DFT results

We ran r2SCAN on a Zn atom (bonded to 3 O; to 4 O without the defect; 1.69 Å from the defect) at an O vacancy holding one H (charge -1; as H on metal; the missing O was bonded to 2 In and 1 Zn; nearest metals Zn at 1.7 Å, In at 1.7 Å, In at 2.3 Å, Zn at 3.2 Å and In at 3.3 Å) in a-InGaZnO4 (low density, 5.53 g/cc) (remark: not checked against measurements; a learned potential made the glass; metals trap two of the electrons, and in HSE06 such forms are almost never as stable as charge +1; without the cell's charged background, about 0.2 eV higher per unit of positive charge; with the core hole its sign may differ) and found that its initial-state Zn 1s binding-energy shift (relative to its element's mean in the defect-free film) is 0.67 eV and its initial-state Zn 1s binding-energy shift (relative to the same atom without the defect) is 0.63 eV.